Calculated properties

rhombohedral AuLiCl2 [R-3m]
functional: r2SCAN+rVV10
ρ: 5.55 g cm⁻³
E_compound − E_competing phases: 39 meV/atom
cohesive energy: 3.21 eV per atom

tetragonal CrSe (chromium(II) selenide) [P4/nmm]
functional: r2SCAN
ρ: 4.77 g cm⁻³
E_compound − E_competing phases: 170 meV/atom
cohesive energy: 3.56 eV per atom
DOS(E_F): 0.11 per eV per atom
observed: CrSe (P63/mmc): density = 6.1 g/cm³